{"compound": "amorphous SiO2 with 4.1 OH per nm²", "system": "band of the antisymmetric Si-O stretch of O bonded to two Si (one mode per cell) at the reacting site after the step O-H* + SiMe3(OMe) → O-SiMe2(OMe)* + CH4, 1.5 nm² cell", "method": "r2SCAN+rVV10", "remark": "not checked against measurements; one small patch, and a learned potential made the glass; the product may have lower forms", "infrared intensity (per cell, field normal to the surface) [km/mol]": 290}